DFT results

crystal, system, theory, remark, segregation energy from its most stable site in bulk Cu (negative if bound) (most stable site) [eV]
Ta at the Σ19 (331)[1-10] symmetric tilt grain boundary in fcc Cu, 0.9 solute atoms per nm², DFT (PBEsol), the same calculation in r2SCAN missed its lab check, -0.53